AlN, (Li(Al)–Li(Al)) defect complex, charge -1, spin 1/2, about C1 symmetry, nucleus: N with 1 N at 1.40 Å, 1 Li at 1.95 Å and 2 Al at 1.95 Å, with the most spin; DD-PBE0 on HSE06 geometries (remark: the ground state is unsure); ¹⁴N isotropic hyperfine coupling constant 18.9 MHz; ¹⁴N anisotropic hyperfine constant b (A∥ = a + 2b) 23.4 MHz; ¹⁴N nuclear quadrupole coupling constant -4.37 MHz; spin-up minus spin-down electron count in the atom's Voronoi cell 0.438 electrons